| Formula | Space group | Case | Functional | Remark | Result |
|---|---|---|---|---|---|
| the gas-phase reaction CH3CH(CH3)NCHCH3 → CH3CHCH2 + CH3CHNH | - | - | transition-state theory on PBE0-D3(BJ) with Lindemann falloff | the same calculation in ωB97M-V missed its lab check on main-group rates | log10 of the first-order rate constant in s⁻¹ at 300 °C under 100 Pa of N2 -10.8 |
| β-silicon nitride | - | N-on-Si antisite defect (NSi), charge -2, C1 symmetry, local vibrational mode: the only one found about its light atoms, mainly a stretch of N-N, in a phonon gap | r²SCAN | the defect has a further local mode, which wasn't calculated | fraction of the mode's kinetic energy on one N atom 1.44 Å from the defect N atom 0.28; KE(defect N)/KE(mode) 0.24; squared amplitude of the normalized mass-weighted eigenvector on a nearby Si atom (larger value of 2 such atoms) 0.07; normalised kinetic energy distribution (KED) weight of the Si atom contributing less to the mode out of 2 nearby 0.06; fraction of the mode's kinetic energy on one N atom 1.45 Å from the defect N atom 0.02; inclination to the c axis of the motion of the nitrogen atom in the defect 65 degrees |
| amorphous SiO2 | - | one HCl molecule, at one cell's lowest site, centred 3.21 Å from the nearest atom of the undisturbed glass, closest contact H to O 2.01 Å, at rest | r²SCAN+rVV10 | a learned potential made the glass | atoms-in-molecules (AIM) net molecular charge 0.00 e; molecular bond length 1.293 Å; max. atomic displ. (host atoms) 0.12 Å; strain energy E_strain of the host glass 0.03 eV |
| amorphous InGaZn4O7 capped with amorphous Al2O3 | - | O atom (bonded to 3 Al at 1.76 to 1.80 Å; 1.9 Å into the amorphous Al2O3 from the interface) in a stack | r²SCAN ΔSCF on HSE06 geometries | atoms' shifts narrowly missed their lab check; one small model of the interface; includes this model's interface dipole | ΔBE(O 1s) vs. the amorphous InGaZn4O7 interior mean 1.38 eV |
| lithium- and hafnium-codoped wurtzite GaN, with 8.33% and 16.7% of cation sites occupied, respectively | - | fully relaxed, single Ga36Hf8Li4N48 SQS | r²SCAN | the same calculation in r2SCAN+rVV10 missed its lab check | in-plane optical dielectric constant (perpendicular to c) 5.63; out-of-plane optical dielectric constant (parallel to c) 5.82 |
| hexagonal molybdenum phosphide | P-6m2 | unsupported (0001) film with a thickness of 3.02 nm, made, 19 atomic planes thick, molybdenum outermost on each side | RPBE on rescaled r²SCAN geometries | not checked against measurements | E − E_bulk per atom (0 K, μ of excess atoms set to that of metallic Mo) 0.176 eV/atom; 0 K surface excess energy per nominal area with a metallic Mo reservoir for off-stoichiometric atoms 2.92 J/m^2 |
| the C11b WSi2(110) / 7.1 C atoms per nm² / C11b WSi2(110) junction | - | listed from the bottom up, close-packed rows parallel | r²SCAN + Landauer transport | this method missed its lab check on sharp joins of pure metals; an idealized interface; sensitive to the cell, as the crystal has few channels; a lower structure may exist | specific resistance 6.69 fΩ m²; mean electron reflection probability 46.8 %; ballistic Landauer conductance per unit area 0.06999 ×10¹⁵ S/m² |
| monoclinic niobium diphosphide | C2/m | - | r²SCAN+rVV10//rev-vdW-DF2 | not checked against measurements | enthalpy of formation at 298 K from solid Nb and black phosphorus (harmonic approximation) -0.792 eV/atom |
| NH3* + Cl* → NH2* + HCl* on the Mo/N-terminated β-Mo2N(001) surface | - | - | r²SCAN+rVV10//rev-vdW-DF2 | not checked against measurements; the program warned about an electronic state | reaction energy with each species adsorbed separately 1.84 eV |
| amorphous In-Ga-Zn-O (In:Ga:Zn = 2:1:1) | - | O atom (neighbours Ga at 1.88 Å (which has 3 O), In at 2.15 Å (6 O), In at 2.16 Å (5 O); 2.87 Å from the defect) at an O vacancy (charge +1; the missing O was bonded to 1 In and 2 Ga; nearest metals Ga at 1.8 Å, In at 2.0 Å, Ga at 2.2 Å, Zn at 3.4 Å and In at 3.6 Å) | HSE06 on r²SCAN geometries | not checked against measurements; a learned potential made the glass; this form is never the stable one in HSE06 | isotropic ¹⁷O hyperfine constant a_iso -47.6 MHz; principal ¹⁷O HFCC (smallest in magnitude) -39.5 MHz; oxygen-17 principal hyperfine parameter A of intermediate magnitude -40.0 MHz; principal ¹⁷O HFCC (largest in magnitude) -63.2 MHz |
| gaseous SiH2(NHtBu)⁺ | - | singlet, cation of: (tert-butylamido)dihydridosilicon | ωB97X-D3(BJ) | - | Si–H distance (center to ligand) 1.464 Å; distance between the silicon and nitrogen atoms 1.633 Å; angle between two Si–H bonds 122 degrees; min ∠H-Si-N 116 degrees; ∠(H–Si–N)_max 122 degrees |
| a shorted capacitor of tetragonal (P4mm) BaTiO3 (001) between Pd(001) electrodes | - | 17 cation planes thick, ending in BaO, fcc Pd strained to fit the film, abrupt single-domain model | TASK on r²SCAN+rVV10 geometries | not checked against measurements | E⊥ in the film (normal to the film plane, negative if opposing P) -1.2 MV/cm |
| RuAl grown by thermal ALD on Al-terminated RuAl(100) with sequential pulses of Ru(CO)5 and then Al(CH3CH(CH2)CH3)3 | - | doses: 10 Pa for 2 s then 100 Pa for 10 s, with 5 s purges | a mean-field microkinetic model on RPBE//rev-vdW-DF2 (worse than guessing on published processes) | this model missed its lab check; growth from the precursor alone may be false; the model has no sink for the precursor's carbon, so any that stays limits growth; no growth of RuAl, with solid C favoured; that may be false, as this functional puts deposition too far uphill | net Al atom uptake per ALD cycle at 400 °C 0.00 atoms/nm²; net Ru atom uptake per ALD cycle at 400 °C 0.00 atoms/nm² |
| Cl-terminated Si(100)-(2×1) (one Cl per dimer atom) | - | Al atom (bonded to 3 Cl, and to Cl of the surface) of intact adsorbed AlCl3, adsorption density 0.85 nm⁻² | HSE06 ΔSCF on r²SCAN+rVV10 geometries | its lab check passed, but had no case like this; its calibration, in a metal, may not carry over | binding energy Eb of the aluminum 2p3/2 level with respect to the vacuum level of the surface without adsorbates (calibrated to one measured line) 80.40 eV |
| AlN(0001), with NH2 on three in four of the top Al atoms and NH3 on the rest | - | reaction N-H* + RuCpEt(CO)2 → N-Ru(C5H5)(CO)2* + C2H6 (RuCpEt(CO)2 = dicarbonyl(cyclopentadienyl)(ethyl)ruthenium), 1.00 nm² cell, gas at 10 Pa | transition-state theory on ωB97M-V//r²SCAN+rVV10 | r2SCAN+rVV10 missed its lab check on sticking probabilities; a lower path may exist; the polar slab has an unscreened field; with estimated vibrations | log10 of the rate constant from the adsorbed state in s⁻¹ at 250 °C -14.0 |
| clean (0001) facet of Ru | - | reaction Hf(NMe2)4 → C8H23HfN4* + H* (by C-H scission; Hf(NMe2)4 = tetrakis(dimethylamido)hafnium) at a full inhibitor layer of diethyl sulfide (bound by Et2S → C2H5S* + C2H5*; 2.5 per nm²), in-plane cell area 1.57 nm², pressure of the gas 10 Pa | transition-state theory on r²SCAN+rVV10 | not checked against measurements; assumes that the H is carried off; the inhibitors move aside, over an unknown barrier; with estimated vibrations | log10 of the net rate per site in s⁻¹ at 150 °C, for this reaction in the absence of competing ones -7.8; log10 of the net rate per site in s⁻¹ at 250 °C, for this reaction in the absence of competing ones -7.6; log10 of the net rate per site in s⁻¹ at 350 °C, for this reaction in the absence of competing ones -7.4 |
| *SiF2I → *SiFI + *F on Mo3Si(110) (Si-terminated) | - | - | r²SCAN+rVV10//rev-vdW-DF2 | the same calculation in rev-vdW-DF2 missed its lab check | forward barrier Ea,fwd, referenced to the adsorbed reactant 0.88 eV |
| gaseous HfCl3(NC4H8) | - | name: trichloro(pyrrolidino)hafnium | binary-encounter-Bethe (BEB) theory on Hartree-Fock orbitals with an ωB97M-V threshold | not checked against measurements; Hartree-Fock's electronic state may differ from DFT's | ionization rate constant Kiz for Maxwellian electrons at Te = 2 eV 4.1e-16 m³/s; ionization rate constant Kiz for Maxwellian electrons at Te = 3 eV 3.8e-15 m³/s; ionization rate constant Kiz for Maxwellian electrons at Te = 5 eV 2.8e-14 m³/s; ionization rate constant Kiz for Maxwellian electrons at Te = 10 eV 1.6e-13 m³/s |
| parallel bilayer of BN midway between Ab Bc and Ab Ca stacking | - | anion sites in capitals, lowest plane first, at a biaxial strain of -2% | LDA | not checked against measurements | energy relative to Ab Bc stacking 4.22 meV per unit cell; d_int (distance between the layers' facing atomic planes) 3.270 Å |
| hydroxylated monoclinic HfO2(-111), with 2.3 terminal OH and 2.3 bridging OH per nm² | - | band of the symmetric Hf-O stretch of OH bonded to two Hf (mixed with the symmetric Hf-O stretch of O bonded to two Hf; skeletal bend at Hf bonded to two Cl and three O; one mode per cell) at the reacting site before the step (O)2HfCl2* + H2O → (O)2HfCl(OH)* + HCl (earlier: HfCl4 binds at O-H and loses Cl as HCl, then the grafted group loses Cl as HCl to another O-H), 1.3 nm² cell | PBEsol | not checked against measurements; less sure, as it couples to atoms that were held; rough, from few k-points | in-plane infrared intensity Ix + Iy per cell 120 km/mol |
| a-InGaZnO4 (6.9 OH/nm²) | - | surface Zn atom (bonded to 3 O, and to N of the adsorbate; 1.2 Å below the adsorbate-free surface's top heavy atom) beside intact adsorbed pyridine, adsorption density 0.86 nm⁻² | r²SCAN ΔSCF on r²SCAN+rVV10 geometries | its lab check passed, but had no case like this; one small patch, and a learned potential made the glass; the surface is metastable, as it has a lower form; its calibration, in a metal, may not carry over; a bond of the surface opens | binding energy Eb of the zinc 2p3/2 level with respect to the vacuum level of the surface without adsorbates (calibrated to one measured line) 1025.86 eV |
| zinc-blende indium phosphide | - | Si dopant on an In site (SiIn), charge state +1, free-carrier scattering neglected, defect concentration 1 × 10²⁰ cm⁻³, T = 300 K, RTA | HSE06 (partly with r²SCAN force constants) + T-matrix and Boltzmann transport | the same calculation in r2SCAN missed its lab check on dopants that give free carriers; the defect's scattering is probably a little low | phonon frequency f_50 at 50% of the accumulated κph 1.3 THz; phonon mean free path at 50% cumulative thermal conductivity 590 nm |
| carbon | Fd-3m | ordered alloy formed by replacing 1 out of every 16 C atoms with N, charge-neutral C15N cell with R3m symmetry, sheared on the (111) plane in the [11-2] direction, remaining stresses relaxed to zero | r²SCAN | the cell distorts with no load, and only one orientation of that was followed | change in volume when sheared to 1.4% strain 0.0 %; change in volume when sheared to 3.5% strain -0.1 %; change in volume when sheared to 5.2% strain -0.1 %; change in volume when sheared to 6.1% strain -0.1 %; change in volume when sheared to 7% strain -0.1 %; change in volume when sheared to 8.8% strain -0.2 % |
| dissociation of adsorbed NBN into adsorbed BN and N on Mo(321) | - | - | optB88-vdW//rev-vdW-DF2 | not checked against measurements | reaction energy with each species adsorbed separately -0.06 eV |
| clean (100)-oriented TiN surface | - | reaction [C4H9S]* + WF6 → F* + [C4H9S]WF5 at a full inhibitor layer of butanethiol (bound by BuSH → C4H9S* + ½ H2; 5.6 per nm²), supercell area of 1.78 nm² | r²SCAN+rVV10 | not checked against measurements; from a constrained structure, not a true saddle; the constraint may raise the top; the reference layer relaxed to a lower form; the top may be a constrained point on the way into the layer | TS energy relative to separated reactants 1.10 eV |
| hydrogen interstitial (H_i) in a-In-Ga-Zn-O with In:Ga:Zn = 2:1:3 | - | - | HSE06 | a learned potential made the glass; not checked against measurements; some of its traps are shallow in r2SCAN, and may ionise in a larger cell | standard deviation across sites of the energy of a hydroxyl next to two trapped electrons relative to the hydride in charge state -1 0.46 eV |
| gas-phase electron-impact dissociative ionization e + N2H4 → NH2⁺ + NH2 + 2e | - | parent molecule: hydrazine | ωB97M-V//ωB97X-D3(BJ) | - | thermodynamic threshold energy at 0 K 13.89 eV |
| thermal ALD of TaSi2 on Si-terminated TaSi2(10-12) from Ta(CH3O)5, then SiH3CH3 | - | doses: 10 Pa for 2 s then 100 Pa for 10 s, with 5 s purges | a mean-field microkinetic model on rev-vdW-DF2 (worse than guessing on published processes) | this model missed its lab check; growth from the precursor alone may be false; the model has no sink for the precursor's carbon, so any that stays limits growth; saturation is unsure, as dense layers rebuild the surface; no growth of TaSi2, with solid C favoured; that may be false, as this functional puts deposition too far uphill | net Si atom uptake per ALD cycle at 200 °C 0.00 atoms/nm²; net Ta atom uptake per ALD cycle at 200 °C 0.00 atoms/nm² |
| monoclinic zirconia | P21/c | diffusion of O-site F via O vacancies, path: the lowest for long-range travel within one plane, charge +3 | HSE06 | the pair may not be bound; a rival form or path lies close; not checked against measurements | ΔVm (> 0 if the migration barrier rises under compression) -2.2 Å3; strain derivative of the migration barrier for biaxial strain in the (001) plane (tensile positive) 4 meV/%; change in migration barrier per unit tensile strain, uniaxial stress along [100] 10 meV/% |
| cubic aluminum arsenide | - | Al-on-As antisite defect (AlAs), charge -2, atom: As with 4 Al at 2.42 to 2.49 Å, 4.1 Å from the defect | r²SCAN ΔSCF | such values missed their lab check | As 3d core-electron binding energy shift (ΔCEBE) relative to the pristine lattice -0.71 eV; initial-state term of ΔEB(As 3d) (defective minus perfect crystal) -0.68 eV; core-hole screening component of the arsenic 3d XPS chemical shift vs. the defect-free crystal -0.03 eV |
| cubic tungsten | Im-3m | N interstitial at the (112) CTB | r²SCAN | - | Bader charge of N at the lowest-energy site in the fault -1.66 e; dNN(N), lowest-energy fault site 2.019 Å; nitrogen Bader net charge away from the fault (bulk-like site) -1.66 e; shortest interatomic distance to N at a site far from the fault 1.931 Å; relaxation volume Ω_rel in the bulk-like region distant from the fault 7.4 Å3 |
| interface-adjacent O vacancy for o-Hf0.5Zr0.5O2(100) on a-SiO2 | - | site 4.5 Å inside orthorhombic Hf0.5Zr0.5O2, counted from interface 2, coordinated to 1 Hf and 2 Zr | HSE06 | one site in one model; this method missed its lab check | isotropic HFCC (91Zr) of the atom with the largest spin population, charge state -1 36.2 MHz |